ZrB12 [Fm-3m], (001) surface, 3.7 Å film; sX-LDA (remark: doubtful: it includes the strain energy of another functional's geometry); surface energy 4.18 J/m^2
Ca₂AuGa [#38], (010) surface plane, film thickness 6.1 Å; DFT-HSE06 (remark: doubtful: it includes the strain energy of another functional's geometry); surface energy 0.73 J/m^2
NbFeGe [Pnma], (010) surface, 3.8 Å film; PET-OMat-S (machine-learned potential); surface energy 1.85 J/m^2
ZrIrP [Pnma], (100) surface, 13.0 Å film; GAM (remark: doubtful: it includes the strain energy of another functional's geometry); surface energy 2.52 J/m^2
MgBi₂O₄ [#12], (010) surface plane, film thickness 8.4 Å; SevenNet-0+D3(BJ) (machine-learned potential); surface energy 1.04 J/m^2
BiGaSe₃ [#11], (010) surface plane, film thickness 11.7 Å; r2SCAN+SOC (remark: doubtful: it includes the strain energy of another functional's geometry); surface energy 0.20 J/m^2
CeCu₂Si₂ [#139], (100) surface plane, film thickness 8.1 Å; MS-PBEl (remark: doubtful: it includes the strain energy of another functional's geometry); surface energy 1.69 J/m^2
IrPTe [Pmn21], (010) surface, 14.7 Å film; DFT-PBEsol; surface energy 1.43 J/m^2
Nb₅VW₄ [#123], (101) surface plane, film thickness 12.5 Å; DFT-r2SCAN; surface energy 3.28 J/m^2
NbW₅Mo₄ [#123], (110) surface plane, film thickness 4.5 Å; MACE-MPA-0 (machine-learned potential); surface energy 2.82 J/m^2
Ba₂Zn₂Al [#12], (010) surface plane, film thickness 9.9 Å; DFT-r2SCAN; surface energy 0.53 J/m^2
MnCo₄Al₅ [#123], (110) surface plane, film thickness 6.0 Å; DFT-PBEsol; surface energy 2.38 J/m^2
Bi₃SbS₆ [#36], (100) surface plane, film thickness 10.9 Å; PET-MAD-S 1.6 (machine-learned potential) (remark: doubtful: the cells may differ in a second way, such as a distortion that only some of them made, so their differences needn't come from the stated change); surface energy 0.08 J/m^2
Rb2AgCl7 [C2/m], (010) surface, 13.7 Å film; DFT-PBEsol; surface energy 0.12 J/m^2
Rh₅Zn₄Si [#123], (101) surface plane, film thickness 8.7 Å; N12 (remark: doubtful: it includes the strain energy of another functional's geometry); surface energy 2.22 J/m^2
W5Mo [C2/m], (110) surface, 12.0 Å film; PET-OMat-S (machine-learned potential); surface energy 3.52 J/m^2